{"formula": "hexagonal YSc₂Al₆ (10-10) surface", "sg": "No. 191", "case": "6.7 Å thick film", "xc": "r²SCAN+SOC", "work function [eV]": 4.44}
{"formula": "Zr₃S₂Se₄", "case": "neutral vacancy on the selenium sublattice (site 2 of 2) in a sheet, 27-atom supercell", "xc": "r²SCAN+rVV10", "remark": "doubtful", "work function [eV]": 4.95}
{"formula": "Zr5RuCo4", "sg": "P4/mmm", "case": "(110) surface, 6.7 Å film", "xc": "HSE06", "remark": "doubtful", "work function [eV]": 3.99}
{"formula": "trigonal RuAgCu₂ (11-20) surface", "sg": "No. 156", "case": "8.0 Å thick film", "xc": "r2SCAN", "remark": "doubtful", "work function [eV]": 4.26}
{"formula": "monoclinic Ca₂N₂I (010) surface", "sg": "No. 15", "case": "4.1 Å thick film", "xc": "PBEsol", "work function [eV]": 2.60}
{"formula": "orthorhombic GeSi₃C₃Sn (010) surface", "sg": "No. 38", "case": "10.3 Å thick film", "xc": "PBEsol", "work function [eV]": 4.87}
{"formula": "MgY3Ir2RhZn2", "sg": "Amm2", "case": "(010) surface, 18.5 Å film", "xc": "HSE06", "work function [eV]": 2.88}
{"formula": "ZrTi₃Se₈", "case": "aluminum substitutional on titanium in a sheet, 1 of 9 replaced", "xc": "HSE06", "work function [eV]": 5.99}
{"formula": "tetragonal V₅W₄Ru (101) surface", "sg": "No. 123", "case": "8.9 Å thick film", "xc": "HSE12s+SOC", "work function [eV]": 3.82}
{"formula": "monoclinic SrNi₂In₂ (110) surface", "sg": "No. 12", "case": "11.4 Å thick film", "xc": "HISS", "work function [eV]": 3.96}
{"formula": "rhombohedral Y₄Zn₃Sn (10-10) surface", "sg": "No. 166", "case": "5.8 Å thick film", "xc": "HSEsol", "work function [eV]": 3.44}
{"formula": "tetragonal Nb₃Ru₄Al (110) surface", "sg": "No. 123", "case": "6.5 Å thick film", "xc": "PBEsol", "work function [eV]": 4.57}
{"formula": "orthorhombic MoNiSi (100) surface", "sg": "No. 62", "case": "11.9 Å thick film", "xc": "PBEsol", "work function [eV]": 4.85}
{"formula": "orthorhombic Ga₃NAsSb (100) surface", "sg": "No. 44", "case": "5.6 Å thick film", "xc": "LDA", "work function [eV]": 4.79}
{"formula": "CoGa2", "sg": "Fddd", "case": "(010) surface, 4.3 Å film", "xc": "HSE06", "work function [eV]": 4.52}
{"formula": "W6Ni7", "sg": "R-3m", "case": "(10-11) surface, 12.1 Å film", "xc": "PBEsol", "work function [eV]": 4.67}